Simulation summary

bare (100)-oriented silicon surface with asymmetric dimers in a primitive (2×2) pattern, surface Si atom (bonded to 3 Si, and to Br of the adsorbate; 0.2 Å below the adsorbate-free surface's top heavy atom) beside reacted TiBr4 (split into Br3Ti (on Si) and Br (on Si)), coverage 0.85 per nm² by r²SCAN+rVV10 (remark: other products may be lower) => smallest bond length d(Si–Si) 2.36 Å, maximum Si–Si bond length 2.45 Å, surface–adsorbate Si–Br bond length 2.27 Å